Computed values

non-crystalline ZrO$_{2}$, one Ne atom, at one supercell's bottleneck, ringed by 4 Zr and 4 O atoms and centred 1.53 Å from the nearest atom of the empty host, with a closest Ne–O contact of 2.11 Å
functional: rev-vdW-DF2 on r2SCAN+rVV10 geometries
remark: not checked against measurements; a learned potential made the glass
gas permeation barrier, taken as the maximum insertion energy along the easiest path through the glass with respect to the free gas: 3.17 eV
activation energy for diffusion, from the most stable site to the top of the easiest path through the glass: 2.40 eV

amorphous SiOCN containing 11 atomic percent hydrogen (modeled as Si$_{40}$O$_{40}$N$_{18}$C$_{10}$H$_{14}$), one CO2 molecule
functional: r2SCAN+rVV10
remark: not checked against measurements; the glass is a bond-switching model; for the intact gas, which may also react with the glass
energy barrier for permeation from the gas phase to the highest saddle point on the most favourable path through the glass, median across 5 simulation cells: 0.58 eV
zero-point-corrected permeation barrier (maximum along the most favorable pathway through the glass, referenced to the isolated gas-phase species, median of 5 simulation cells): 0.62 eV
median E$_{a}$ for diffusion (highest transition state on the easiest route through the glass vs. the most stable site, n = 5 cells): 1.12 eV
E$_{diff}$ incl. ZPE (top of easiest path through the glass vs. lowest site, median of 5 cells): 1.14 eV

hydrogenated silicon nitride glass (SiN:H, H atomic fraction 20%) represented by Si$_{44}$N$_{62}$H$_{26}$, one NH3 molecule, at one supercell's bottleneck, ringed by 6 Si and 6 N atoms and centred 0.63 Å from the nearest atom of the empty host, with a closest H–N contact of 1.76 Å
functional: rev-vdW-DF2 on r2SCAN+rVV10 geometries
remark: not checked against measurements; the glass is a bond-switching model; for the intact gas, which may also react with the glass
gas permeation barrier, taken as the maximum insertion energy along the easiest path through the glass with respect to the free gas: 1.68 eV
activation energy for diffusion, from the most stable site to the top of the easiest path through the glass: 2.49 eV

non-crystalline Si$_{3}$N$_{4}$, one Kr atom, at one supercell's bottleneck, ringed by 6 Si and 6 N atoms and centred 1.71 Å from the nearest atom of the empty host, with a closest Kr–N contact of 2.45 Å
functional: r2SCAN on r2SCAN+rVV10 geometries
remark: not checked against measurements; a learned potential made the glass; bonds of the glass change
gas permeation barrier, taken as the maximum insertion energy along the easiest path through the glass with respect to the free gas: 9.06 eV
activation energy for diffusion, from the most stable site to the top of the easiest path through the glass: 7.03 eV

amorphous Si$_{28}$B$_{6}$P$_{4}$O$_{75}$ (BPSG, 3 B : 2 P : 14 Si), one Xe atom, at the bottleneck of one simulation cell, in a ring of 7 Si, 1 B, 3 P and 11 O atoms, centered 2.22 Å from the nearest atom of the unperturbed glass, shortest contact Xe–O 2.84 Å
functional: rev-vdW-DF2 on r2SCAN+rVV10 geometries
remark: not checked against measurements; the glass is a bond-switching model
gas permeation barrier, taken as the maximum insertion energy along the easiest path through the glass with respect to the free gas: 1.61 eV
activation energy for diffusion, from the most stable site to the top of the easiest path through the glass: 1.63 eV

Si$_{27}$C$_{18}$O$_{45}$H$_{54}$ model of organosilicate glass (SiCOH) with a methyl-to-silicon ratio of 2:3, one N2 molecule
functional: r2SCAN on r2SCAN+rVV10 geometries
remark: not checked against measurements; the glass is a bond-switching model; in some cells the top is approximate, as no saddle converged, or the gas only turns or shifts at the saddle, or what the saddle joins is unconfirmed, or one of the path's saddles is unconfirmed, so the barrier may be too low
energy barrier for permeation from the gas phase to the highest saddle point on the most favourable path through the glass, median across 5 simulation cells: 0.36 eV
median E$_{a}$ for diffusion (highest transition state on the easiest route through the glass vs. the most stable site, n = 5 cells): 0.38 eV

organosilicate glass (SiCOH) with 25% of the bridging O atoms replaced by CH$_{2}$ (Si$_{32}$C$_{16}$O$_{48}$H$_{32}$ supercell), one HCl molecule
functional: PBE0-D3(BJ) on r2SCAN+rVV10 geometries
remark: not checked against measurements; the glass is a bond-switching model; in some cells the top is approximate, as no saddle converged, or what the saddle joins is unconfirmed, or the barrier is only a lower bound for its path, or a lower path may be missing
energy barrier for permeation from the gas phase to the highest saddle point on the most favourable path through the glass, median across 5 simulation cells: 0.63 eV
median E$_{a}$ for diffusion (highest transition state on the easiest route through the glass vs. the most stable site, n = 5 cells): 1.10 eV

hydrogenated amorphous silicon, with 10% H (modelled as H12Si108), one CO molecule, at one cell's bottleneck, in a ring of 11 Si atoms, centred 1.27 Å from the nearest atom of the undisturbed glass, closest contact C to H 2.22 Å
functional: r2SCAN on r2SCAN+rVV10 geometries
remark: not checked against measurements; a learned potential made the glass; for the intact gas, which may also react with the glass; the gas is partly an ion, which semilocal DFT favours
gas permeation barrier, taken as the maximum insertion energy along the easiest path through the glass with respect to the free gas: 2.46 eV
activation energy for diffusion, from the most stable site to the top of the easiest path through the glass: 1.96 eV

amorphous SiO$_{2}$ with one OH group per six Si atoms (Si$_{36}$O$_{75}$H$_{6}$ model), one Xe atom, at the bottleneck found in one amorphous cell, encircled by 10 Si and 10 O atoms, centered 1.85 Å from the closest unperturbed network atom, Xe and H making the closest contact at 2.86 Å
functional: r2SCAN on r2SCAN+rVV10 geometries
remark: not checked against measurements; the glass is a bond-switching model
gas permeation barrier, taken as the maximum insertion energy along the easiest path through the glass with respect to the free gas: 2.96 eV
activation energy for diffusion, from the most stable site to the top of the easiest path through the glass: 2.69 eV

low-density amorphous SiO$_{2}$ network, one CO molecule, at one supercell's bottleneck, ringed by 8 Si and 8 O atoms and centred 2.4 Å from the nearest atom of the empty host, with a closest C–O contact of 2.61 Å
functional: PBE0-D3(BJ) on r2SCAN+rVV10 geometries
remark: not checked against measurements; the glass is a bond-switching model
gas permeation barrier, taken as the maximum insertion energy along the easiest path through the glass with respect to the free gas: 0.46 eV
activation energy for diffusion, from the most stable site to the top of the easiest path through the glass: 0.73 eV

non-crystalline HfSiO$_{4}$, one triplet O2 molecule, one simulation cell's bottleneck, Hf3Si4O7 ring, centered 1.56 Å from the closest atom of the pristine glass, closest contact O···O = 2.44 Å
functional: PBE0-D3(BJ) on r2SCAN+rVV10 geometries
remark: not checked against measurements; a learned potential made the glass; the search can miss sites where the gas takes an electron or reacts
gas permeation barrier, taken as the maximum insertion energy along the easiest path through the glass with respect to the free gas: 1.80 eV
activation energy for diffusion, from the most stable site to the top of the easiest path through the glass: 2.03 eV

carbon-doped oxide (SiCOH) with one CH3 for every three Si (amorphous Si$_{30}$C$_{10}$O$_{55}$H$_{30}$ model), one HF molecule, in the limiting constriction of one cell, whose centre lies 1.83 Å from the nearest atom of the undistorted network, shortest contact 2.10 Å for F···H
functional: r2SCAN on r2SCAN+rVV10 geometries
remark: not checked against measurements; the glass is a bond-switching model; the gas only turns or shifts at the saddle; a lower path may be missing
gas permeation barrier, taken as the maximum insertion energy along the easiest path through the glass with respect to the free gas: 0.01 eV
activation energy for diffusion, from the most stable site to the top of the easiest path through the glass: 0.41 eV